Within PBEsol ΔSCF on r²SCAN+rVV10 geometries, a surface Ru atom (bonded to 9 Ru, and to S of the adsorbate; level with the adsorbate-free surface's top heavy atom; one of 2 alike) beside reacted SOCl2 (split into OS (on Ru) and 2 × Cl (on Ru)) on pristine Ru(0001) (coverage 0.99 per nm²) (remark: other products may be lower) is found to have a Ru 3d5/2 binding energy (referenced to the Fermi level, calibrated to one measured line) of 279.66 eV and a Ru 3d5/2 core-level shift with respect to the substrate line of -0.33 eV. Within r²SCAN ΔSCF on r²SCAN+rVV10 geometries, a surface Ru atom (bonded to 6 Al and 4 Ru, and to P of the adsorbate; level with the adsorbate-free surface's top heavy atom; one of 2 alike) beside reacted PCl3 (split into P (on Al and Ru) and 3 × Cl (on Al and Ru)) on bare RuAl(110) (coverage 1.00 per nm²) (remark: its lab check passed, but had no case like this; its calibration, in a metal, may not carry over; other products may be lower) is found to have a Ru 3d5/2 binding energy (referenced to the Fermi level, calibrated to one measured line) of 279.03 eV.